{"formula": "leiteite (zinc metaarsenite)", "case": "Cl-on-O substitution (Cl_{O}), on the 4e position, fractional coordinates 0.01, 0.23, 0.81", "xc": "DFT-HSE06", "(0/+) thermodynamic transition level above the valence band edge [eV]": 3.30, "(0/+) thermodynamic transition level below the conduction band edge [eV]": 1.54, "(-/0) thermodynamic transition level above the valence band edge [eV]": 3.52, "(-/0) thermodynamic transition level below the conduction band edge [eV]": 1.33}
{"formula": "wurtzite gallium mononitride", "sg": "P6_3mc, no. 186", "case": "O–C complex (O_{N}–C_{N})", "xc": "DFT-r2SCAN", "binding energy of the complex for C_{N} (q = 0) + O_{N} (q = +1) -> (C_{N}-O_{N}) (q = +1) (positive = bound) [eV]": 0.10, "binding energy of the complex for C_{N} (q = -1) + O_{N} (q = +1) -> (C_{N}-O_{N}) (q = 0) (positive = bound) [eV]": 0.51}